Calculations on Te-doped 2H-MoSe₂ (P63/mmc) with 1% of Se sites substituted (3.2×10²⁰ cm⁻³) (layered bulk, neutral dopants in a periodic supercell, undoped r2SCAN+rVV10 lattice parameters, without SOC) with TASK on r²SCAN+rVV10 geometries (remark: the same calculation in HSE06 missed its lab check) yield a computed doping-induced change in the separation of the host-like conduction and valence band edges of -0.009 eV.